DFT results

* In7As5Sb2 (I-4m2), Pb substituting for In (site 4 of 4), 1 in 14: SevenNet-l3i5 (machine-learned potential) energy of substitution 0.67 eV